Calculated properties

formula  space group  system  theory  total magnetization of the cell [μB]  largest local magnetic moment (spin contribution) [μB]
LiPt2S3  R-3m  Co substituting for Pt (4-fold site), 25% Co  GGA-PBEsol  1  0.916